Computed values

Within r2SCAN+rVV10//rev-vdW-DF2, the elementary step SiH(CH3)3(ad) → Si(CH3)3(ad) + H(ad) on acac-modified Ru(0001) (ligand density 2.5 nm⁻²) (1.59 nm² cell, acac: acetylacetonate) (remark: the same calculation in rev-vdW-DF2 missed its lab check on clean surfaces' barriers; the barrier may be far too high, as the top wasn't joined to the reactant; no saddle, as the path falls straight to the products) is found to have an energy of the proposed path's top above the adsorbed reactant of 0.15 eV. Within optB88-vdW//rev-vdW-DF2, the reaction Mo((CH3)3CN)Cl2* → Mo((CH3)3CN)Cl* + Cl* on Mo(110) (remark: the same calculation in rev-vdW-DF2 missed its lab check; a bond is so stretched that an adsorbate may be little more than its pieces; no saddle, as the path falls straight to the products; the top lies below the separated reactants or products) is found to have an energy of the proposed path's top above the adsorbed reactant of -0.07 eV. H2_ad → 2 H_ad on Ir(111) with a preadsorbed Cl layer of 7.8 atoms nm⁻² (slab area 1.03 × 10⁻¹⁴ cm² per cell) was studied in rev-vdW-DF2 (remark: this method missed its lab check on clean surfaces' barriers; the search may have missed a lower arrangement of the layer; no saddle was found on the path), where its energy of the proposed path's top above the adsorbed reactant equals 0.15 eV, its energy of the proposed path's top above the separately adsorbed products equals 0.27 eV and its energy of the proposed path's top relative to the gas-phase reactant equals -0.06 eV. the reaction Al(CH3CH(CH2)CH3)(Cp)* → Al(Cp)* + CH3CH(CH2)CH3* on Al-terminated γ-TiAl(110) was studied in RPBE//rev-vdW-DF2 (remark: no saddle, as the path falls straight to the products), where its energy of the proposed path's top above the adsorbed reactant equals 0.09 eV. the elementary step SiHCl* → SiH* + Cl* at the Si/Ti-terminated (0001) surface of Ti5Si3 was studied in RPBE//rev-vdW-DF2 (remark: the program warned about an electronic state; no saddle, and the path may rise further), where its energy of the proposed path's top above the adsorbed reactant equals 0.15 eV. Within r2SCAN+rVV10//rev-vdW-DF2, Al(CH3)2* → Al(CH3)* + CH3* on C-precovered (8.9 nm⁻²) Al/Rh-terminated RhAl(110) (slab area 1.01 × 10⁻¹⁴ cm² per cell) (remark: the same calculation in rev-vdW-DF2 missed its lab check on clean surfaces' barriers; the surface itself rearranges; the layer rearranges into a lower form than its reference; the layer has a lower arrangement that the search missed; counts from the reactant's rearranged layer; the top may be too high, as its layer is in a higher form than the reactant's; may include a further rebuilding of the surface; the layer is metastable; no saddle, and the path may rise further) is found to have an energy of the proposed path's top above the adsorbed reactant of 0.48 eV and an energy of the proposed path's top above the separately adsorbed products of 0.91 eV. Within r2SCAN+rVV10//rev-vdW-DF2, the reaction cyclo[CH(SiI2)CHCHCHCH]* → (Cp)* + SiI2* on Si-terminated ZrSi2(021) (axes c < a < b) (remark: the same calculation in rev-vdW-DF2 missed its lab check; the barrier may be far too high, as the top wasn't joined to the reactant; no saddle, as the path falls straight to the products) is found to have an energy of the proposed path's top above the adsorbed reactant of 0.40 eV. the cleavage of AlH(CH3)2I* into Al(CH3)2I* and H* on the Al/Cu-terminated (101) surface of θ-phase CuAl2 was studied in optB88-vdW//rev-vdW-DF2 (remark: the same calculation in rev-vdW-DF2 missed its lab check; a bond is so stretched that an adsorbate may be little more than its pieces; the barrier may be far too high, as the path may not begin at the reactant's lowest pose; the path may not begin at the reactant's pose; no saddle was found on the path), where its energy of the proposed path's top above the adsorbed reactant equals 0.29 eV. Within optB88-vdW//rev-vdW-DF2, the reaction AlH3(N(CH3)3)* → AlH3* + N(CH3)3* on Al/Co-terminated CoAl(110) precovered with 6.6 CO per nm² (slab area 0.91 × 10⁻¹⁴ cm² per cell) (remark: the same calculation in rev-vdW-DF2 missed its lab check on clean surfaces' barriers; no saddle, and the path may rise further) is found to have an energy of the proposed path's top above the adsorbed reactant of 1.32 eV and an energy of the proposed path's top relative to the gas-phase reactant of -1.58 eV. Within RPBE//rev-vdW-DF2, the reaction MoBr* → Mo* + Br* on Si-terminated hexagonal MoSi2(10-11) (remark: no saddle, and the path may rise further; the top lies below the separated reactants or products) is found to have an energy of the proposed path's top above the adsorbed reactant of 0.95 eV. Within rev-vdW-DF2, the reaction Co(Me-amd)2* → Co(Me-amd)* + Me-amd* on Si-terminated CoSi2(111) precovered with 5.4 CH3 per nm² (1.49 nm² cell, Me-amd: N,N'-dimethylacetamidinate) (remark: this method missed its lab check on clean surfaces' barriers; the surface itself rearranges; an adsorbed state may be short-lived; the barrier may be far too high, as the path may not begin at the reactant's lowest pose; the barrier may be far too high, as the top wasn't joined to the reactant; no saddle, as the path falls straight to the products) is found to have an energy of the proposed path's top above the adsorbed reactant of 0.36 eV. Within rev-vdW-DF2, H2(ads) → 2 H(ads) on the Rh(111) surface with a preadsorbed MeCp coverage of 2.5 nm⁻² (slab area 1.57 × 10⁻¹⁴ cm² per cell) (remark: this method missed its lab check on clean surfaces' barriers; an adsorbed state may be short-lived; only a state on top of the layer, and a chemisorbed one may have been missed; it may split as it lands; no saddle, as the path falls straight to the products) is found to have an energy of the proposed path's top above the adsorbed reactant of 0.04 eV. Within RPBE//rev-vdW-DF2, the reaction Al(dmap)(CH3)2* → Al(dmap)(CH3)* + CH3* on Al-terminated NiAl(100) (dmap: 1-dimethylamino-2-propoxide) (remark: no saddle, as the path falls straight to the products; the top lies below the separated reactants or products) is found to have an energy of the proposed path's top above the adsorbed reactant of -0.04 eV and an energy of the proposed path's top relative to the gas-phase reactant of -0.60 eV.